* α-cristobalite SiO2(101) with 4.9 single silanols per nm², reaction O-HfCl3* + N2H4 → O-HfCl2(NHNH2)* + HCl (co-reactant's ligand exchange; following O-H* + HfCl4 → O-HfCl3* + HCl; the grafted Hf is bonded to one O and one OH of the surface), 1.63 nm² cell: HSE06-D3(BJ)//r2SCAN+rVV10 (remark: not checked against measurements) adsorption energy before reaction (negative if bound) -1.38 eV, reaction energy (from the separated reactants to the separated products) 0.51 eV, reaction energy (from the separated reactants to the separated products, at the best site found) 0.38 eV, reaction energy (from the separated reactants to the adsorbed products, before desorption) 0.14 eV, desorption energy of the gaseous product 0.37 eV
* clean strained Si(001)-(2×1), ε_∥ = +1.5%, reaction Si2H6(g) → Si2H5* + H* (dissociative adsorption) at the two atoms of one dimer (bare Si and bare Si), 2.44 nm² cell: HSE06-D3(BJ)//r2SCAN+rVV10 (remark: not checked against measurements) adsorption energy before reaction (negative if bound) -0.82 eV, reaction energy (from the separated reactants to the product) -2.70 eV